DFT results

DFT (PBEsol) gives Pt2NiAg2Cu7 in Pmmm, No. 47 (P = 12 GPa) a volume of 12.1 Å³ per atom.
DFT (PBEsol) gives Pt3Zn3As2 in Pmm2, No. 25 a volume of 15.3 Å³ per atom.